Within r²SCAN, from the optical spectrum, monoclinic MgSc3CrZr3N8 [P2/m] is found to have a Drude plasma frequency of 2.95 eV.
Within r²SCAN, from the optical spectrum, tetragonal Sr4LaIr [I4/m] is found to have a Drude plasma frequency of 2.27 eV.
orthorhombic K2Li2Ba4Ag4Po3Te9 [Pmm2] (wavelength: 633, thickness: 10) was studied in r²SCAN, from the optical spectrum, where its Drude plasma frequency equals 3.68 eV.
tetragonal LaIn14As [P4/mmm] (wavelength: 532, thickness: 10) was studied in r²SCAN+rVV10, from the optical spectrum, where its Drude plasma frequency equals 6.44 eV.
Within r²SCAN, from the optical spectrum, rhombohedral Na5Cr3O6 [R-3m] (wavelength: 633, thickness: 10) is found to have a Drude plasma frequency of 3.10 eV.
Ba3La2Ge2Se4 [P63/mmc] was studied in r²SCAN+rVV10, from the optical spectrum, where its Drude plasma frequency equals 2.28 eV.
orthorhombic ordered Sr0.5Ca0.5VO3 [Pmn2_1] (wavelength: 633, thickness: 10) was studied in r²SCAN, from the optical spectrum, where its Drude plasma frequency equals 2.69 eV.
KPt2Zn2 [I4/mmm] was studied in r²SCAN, from the optical spectrum, where its Drude plasma frequency equals 5.00 eV.
Within r²SCAN+rVV10, from the optical spectrum, hexagonal Sc2OS [P6_3/mmc] is found to have a Drude plasma frequency of 1.77 eV.
rhombohedral LiPd2Al4 [R3m] was studied in r²SCAN, from the optical spectrum, where its Drude plasma frequency equals 6.50 eV.
Within r²SCAN+rVV10, from the optical spectrum, hexagonal Hf3Se4 [P6_3/mmc] is found to have a Drude plasma frequency of 3.00 eV.
Within r²SCAN, from the optical spectrum, rhombohedral CaAlZr6N8 [R3m] is found to have a Drude plasma frequency of 4.89 eV.
Ba2Pd [I41/amd] (wavelength: 633, thickness: 10) was studied in PBEsol, from the optical spectrum, where its Drude plasma frequency equals 2.30 eV.
CaTm5MgS8 [Immm] (wavelength: 555, thickness: 200) was studied in PBEsol, from the optical spectrum, where its Drude plasma frequency equals 4.32 eV.
Within r²SCAN, from the optical spectrum, Li3MgHf8Zr4N16 [P4/mmm] is found to have a Drude plasma frequency of 4.87 eV.
Within PBEsol, from the optical spectrum, orthorhombic Be12SiB6 [Pmm2] (wavelength: 633, thickness: 10) is found to have a Drude plasma frequency of 4.43 eV.
Within r²SCAN, from the optical spectrum, cubic Ba3LaSn4O12 [Im-3m] is found to have a Drude plasma frequency of 3.01 eV.
rhombohedral Y8ZnHf7N16 [R-3m] was studied in r²SCAN, from the optical spectrum, where its Drude plasma frequency equals 4.70 eV.
Within r²SCAN+rVV10, from the optical spectrum, tetragonal KTl15Bi4 [P4/mmm] is found to have a Drude plasma frequency of 3.40 eV.
cubic CaNd3Te4 [Pm-3m] was studied in r²SCAN, from the optical spectrum, where its Drude plasma frequency equals 4.90 eV.
orthorhombic AlZr6N4 [Cmcm] was studied in r²SCAN, from the optical spectrum, where its Drude plasma frequency equals 3.04 eV.
Within r²SCAN, from the optical spectrum, monoclinic Sc3Zr3TaN8 [P2/m] is found to have a Drude plasma frequency of 4.28 eV.
Within r²SCAN, from the optical spectrum, orthorhombic YGe2 [Cmcm] is found to have a Drude plasma frequency of 5.34 eV.
trigonal Li63Al8N8 [P3m1] (wavelength: 800, thickness: 10) was studied in r²SCAN, from the optical spectrum, where its Drude plasma frequency equals 5.13 eV.
Within r²SCAN, from the optical spectrum, monoclinic Ca4ZrN3 [P2_1/m] (wavelength: 633, thickness: 10) is found to have a Drude plasma frequency of 1.91 eV.
1T-NbS2 [P-3m1] was studied in r²SCAN, from the optical spectrum, where its Drude plasma frequency equals 4.58 eV.
Within r²SCAN, from the optical spectrum, trigonal NdAl2C2 [P-3m1] is found to have a Drude plasma frequency of 4.86 eV.
cubic Sr2RhCd [Fm-3m] was studied in r²SCAN, from the optical spectrum, where its Drude plasma frequency equals 4.92 eV.
Within r²SCAN, from the optical spectrum, tetragonal YAlO [P4/nmm] is found to have a Drude plasma frequency of 6.53 eV.
Within r²SCAN, from the optical spectrum, orthorhombic NiSb2 [Pnnm] is found to have a Drude plasma frequency of 4.88 eV.
Ag5Br2Cl4 [R-3m] was studied in r²SCAN, from the optical spectrum, where its Drude plasma frequency equals 1.61 eV.
Within r²SCAN, from the optical spectrum, tetragonal Mg4NbRh5 [P4/m] is found to have a Drude plasma frequency of 4.25 eV.